Computed values

With DD-RSH-CAM, we obtain for a palladium interstitial defect in Si2CN4 (space group Aea2) a nearest-neighbour distance d_NN of Pd (neighbour: C), charge -4 of 1.97 Å.